First-principles data

I4/mcm W2B(211) on Im-3m W(110), fit 2 / r2SCAN+rVV10 / work of separation 6.21 J/m² / shortest distance across 2.16 Å / contact potential -0.0509 eV